- Ti2MnRh2CuGa2 [P-4m2, tetragonal], neutral manganese on the gallium site, calculated in a cell of 32 atoms: r2SCAN+rVV10 D(E) averaged from about 0.4 eV below to about 0.4 eV above EF 0.396 states/eV per atom, DOS spin polarization near EF 7.17 %, M_tot per cell 4.316 Bohr magnetons, largest single-site spin moment (m_max) 3.897 Bohr magnetons
- rock-salt HfC [Fm-3m], Au substituting for Hf, 1 in 16: DFT (r2SCAN) D(E) averaged from about 0.4 eV below to about 0.4 eV above EF 0.165 states/eV per atom
- Ta6VC7 [R-3m, rhombohedral], tungsten incorporated on the tantalum sublattice (site 1 of 3), 16.7% W doping: OFR2 D(E) averaged from about 0.4 eV below to about 0.4 eV above EF 0.383 states/eV per atom
- Ca3Mg4La [P4/mmm, tetragonal], neutral calcium vacancy (site 1 of 2), calculated in a cell of 32 atoms: DFT (r2SCAN) D(E) averaged from about 0.4 eV below to about 0.4 eV above EF 0.911 states/eV per atom
- TiCu2Al [Fm-3m], Hg substituting for Al, 1 in 8: hybrid DFT (HSE06) D(E) averaged from about 0.4 eV below to about 0.4 eV above EF 0.285 states/eV per atom
- tetragonal Pt3Al [P4/mbm, tetragonal], calcium incorporated on the platinum sublattice (site 3 of 3), 1/24 substitution: hybrid DFT (HSE06) (remark: doubtful: a label or description may not fit the structure that was computed) D(E) averaged from about 0.4 eV below to about 0.4 eV above EF 0.364 states/eV per atom
- YZrGe [I4/mmm, tetragonal], arsenic incorporated on the germanium sublattice, 1/10 substitution: r2SCAN+D3(BJ)+SOC D(E) averaged from about 0.4 eV below to about 0.4 eV above EF 0.946 states/eV per atom
- GeSi7 [R-3m, rhombohedral], boron incorporated on the silicon sublattice (next to 6 Si), 1/28 substitution: MN12-SX D(E) averaged from about 0.4 eV below to about 0.4 eV above EF 0.397 states/eV per atom
- Mo3Ge4Si2 [C2/m], In substituting for Ge (next to 3 Ge, 5 Mo and 2 Si), 1 in 12: DFT (PBEsol) D(E) averaged from about 0.4 eV below to about 0.4 eV above EF 0.259 states/eV per atom
- SnGe3 [P3m1, trigonal], neutral tin on the germanium site (site 5 of 6), calculated in a cell of 32 atoms: DFT-LDA D(E) averaged from about 0.4 eV below to about 0.4 eV above EF 0.148 states/eV per atom
- FrGaP [Immm, orthorhombic]: hybrid DFT (HSE06) D(E) averaged from about 0.4 eV below to about 0.4 eV above EF 0.097 states/eV per atom
- Ag2Nb2Se5S [Amm2, orthorhombic]: SG4 D(E) averaged from about 0.4 eV below to about 0.4 eV above EF 0.191 states/eV per atom